Calculated properties

crystal & symmetry & functional & remark & bulk modulus B$_{0}$ [GPa] \\
\hline
RbCsTeF$_{4}$Br$_{2}$ & No. 119 & DFT-PBEsol & - & 13 \\
Ca4CdAs & P4/mmm & PET-OMat-S (machine-learned potential) & - & 28 \\
Ir$_{4}$EuSrGe$_{4}$ & No. 65 & DFT-r2SCAN & - & 114 \\
Sn$_{3}$Si$_{6}$C & No. 44 & DFT-HSE06 & - & 84 \\
ZrGe$_{4}$SiN$_{8}$ & No. 160 & PET-OMat-S (machine-learned potential) & - & 194 \\
TiHfN & No. 129 & DFT-PBEsol & - & 200 \\
Ti2TaAl5 & Pmmm & DFT-HSE06 & - & 129 \\
VCu$_{3}$S$_{3}$Se & No. 160 & PET-MAD-S 1.6 (machine-learned potential) & - & 45 \\
MgInGa4Se8 & F-43m & DFT-PBEsol & - & 61 \\
FeMoV$_{2}$ & No. 225 & DFT-PBEsol & - & 249 \\
NbMo2 & Fd-3m & DFT-PBEsol & - & 237 \\
Sc3In2N5 & I4/mmm & DFT-PBEsol & - & 197 \\
Co$_{5}$Mo & No. 189 & EAM (force field) & - & 170 \\
Sn$_{3}$Si$_{4}$C$_{3}$ & No. 8 & MACE-MPA-0 (machine-learned potential) & - & 94 \\
AuAg$_{2}$MnS$_{4}$ & No. 121 & MACE-MPA-0 (machine-learned potential) & doubtful: it relaxed to a cell whose proportions differ from the given one's by over 8% & 59 \\
CaBaGe$_{4}$O$_{10}$ & No. 1 & SevenNet-l3i5+D3(BJ) (machine-learned potential) & - & 110 \\
Ti2Ru3IrAl2 & I-4m2 & DFT-PBEsol & - & 237 \\
Pb$_{2}$Zn$_{2}$AsP$_{2}$Sb & No. 5 & PET-MAD-S 1.6 (machine-learned potential) & - & 55 \\
GaIn$_{4}$Sb$_{5}$ & No. 160 & PET-MAD-S 1.6 (machine-learned potential) & - & 44 \\
LaLu2In3 & P4/mmm & DFT-PBEsol & - & 63 \\
ZnSc$_{2}$BaSe$_{5}$ & No. 140 & DFT-PBEsol & - & 64 \\
InK$_{2}$Cl$_{5}$ & No. 5 & PET-MAD-S 1.6 (machine-learned potential) & - & 10 \\
V2TaZrGe2 & P4mm, tetragonal & DFT-PBEsol & - & 184 \\
Ba$_{2}$P & No. 58 & HSE12s & - & 25 \\
Ga$_{4}$InP$_{2}$As$_{3}$ & No. 160 & GFN1-xTB (tight binding) & - & 64 \\
Ni$_{4}$YGe & No. 65 & DFT-PBEsol & - & 165 \\
VY$_{2}$PO$_{8}$ & No. 119 & PET-OMAD-S (machine-learned potential) & - & 134 \\
NiZnO$_{2}$ & No. 47 & DFT-HSE06 & - & 200 \\
Cd$_{2}$RuZr$_{3}$ & No. 123 & PET-OMat-S (machine-learned potential) & - & 102 \\
Mg$_{3}$PBr$_{3}$ & No. 221 & DFT (LDA) & - & 53 \\
Li2AuAs & P63/mmc & DFT-HSE06 & - & 56 \\
AlGaInAs$_{3}$ & No. 8 & PET-OMAD-S (machine-learned potential) & - & 60 \\